Simulation summary

Task: estimate the r²SCAN result for Ge on Y's site in cubic Y2O3 (Ia-3) (on the Y site with 6 O neighbours at a mean 2.28 Å, net spin 0 μB at charge +1 and 1 μB at charge 0) (remark: one charge is never the lowest (negative U); the carrier changes its orbital on the way; one vibration describes it poorly; the host also self-traps holes; from an extrapolated curve; such barriers missed their lab check, and real ones can be far lower).
Answer: non-radiative hole-capture barrier by Marcus theory, starting from charge state 0 0.27 eV

Q: What does rev-vdW-DF2 give for atomic hydrogen incorporated interstitially just below the (111)-oriented Mo surface (the most weakly bound atom of an adsorbed layer of 9.7 H atoms/nm² (5 per cell), with the others left on the surface, most stable site 2.15 to 4.3 Å deep) (remark: this method missed its lab check on pure metals)?
A: The energy with respect to surface-adsorbed H is 0.95 eV.

Q: What does RPBE on r2SCAN geometries give for Sb solute in niobium mononitride (P-6m2, no. 187) (rich limits set by the pure elements or spontaneous vacancies, ignoring other compounds) (remark: the same calculation in r2SCAN missed its lab check; this route is in doubt)?
A: The equilibrium activation energy for diffusion by the N vacancy mechanism, relative to its most stable site (Nb-rich limit) is 7.20 eV and the N-rich equilibrium activation enthalpy of diffusion via V_N, with its most stable site as the zero of energy is 12.93 eV.

Task: estimate the LC-ωPBE-D3(BJ)/SMD//B3LYP-D4 result for HF2⁻ attack on a Ti(OH)3-OTi(OH)3 cluster representing TiO2 with Ti–O bond rupture in aqueous medium (6 further explicit waters, etchant at 1 mol/L, a path on which the metal first binds the new group) (remark: this method missed its lab check; a lower path may exist; the metal has fewer neighbors than in many solids, so may react far more easily than its film; the metal may hold too few waters; ωB97M-V's barriers on metals are below measured ones; forms with a further bridge, which can be much lower, were left out).
Answer: ΔG‡ at 25 °C (maximum rise in G from the reactants or any prior minimum) 29.0 kJ/mol and lg(k/s⁻¹) per bond from Eyring theory at 25 °C and c(etchant) = 1 mol/L 7.7

Task: estimate the RPBE on r2SCAN geometries result for Ta solute in dipalladium silicide (P-62m, no. 189) (rich limits set by the pure elements or spontaneous vacancies, ignoring other compounds) (remark: the same calculation in r2SCAN missed its lab check).
Answer: Pd-rich equilibrium activation enthalpy of diffusion via V_Pd, with its most stable site as the zero of energy 4.23 eV and equilibrium activation energy for diffusion by the Pd vacancy mechanism, relative to its most stable site (Si-rich limit) 1.81 eV

Q: What does r2SCAN+rVV10//rev-vdW-DF2 give for SiI3CH3* → SiI2CH3* + I* on Si-terminated HfSi(210) (b < c < a) (remark: not checked against measurements; an adsorbate has partly split)?
A: The reaction energy E_rxn, non-interacting separate adsorbates is -0.95 eV.

Task: estimate the B3LYP-D4/C-PCM with 12 explicit outer waters result for aqueous [Y(C4H5O6)(H2O)6]²⁺ (dodecahedral, singlet, ligand bound by 1 alcohol OH and 1 carboxyl O, protonated at alcohol O, carboxyl O and coordinated alcohol O; ligand, in any protonation state: L-tartrate).
Answer: Y–O(ligand carboxyl) bond distance (mean) 2.331 Å, average yttrium–alcohol OH bond length 2.421 Å, mean Y–O(water) bond distance 2.406 Å, hydrogen-bond number NHB (donor: solute, acceptor: outer waters) 9 and number of HOH···solute hydrogen bonds from the outer waters 4

Q: What does HSE give for Ca_{Ga}-Fe_{Ga} in beta-gallia (C2/m, no. 12) (charge -1, spin 5/2, on the Ga site with 6 O at a mean 2.00 Å and the Ga site with 6 O at a mean 2.00 Å, about C1 symmetry, nucleus: Ga with 4 O at 1.80 to 1.86 Å, 3.33 Å from the atom with the most spin) (remark: the isotropic part lacks core polarization)?
A: The ⁶⁹Ga principal hyperfine coupling constant (smallest in magnitude) is 11.1 MHz, the intermediate-magnitude principal value of the ⁶⁹Ga hyperfine tensor is 11.7 MHz and the largest-magnitude principal value of the ⁶⁹Ga hyperfine tensor is 14.9 MHz.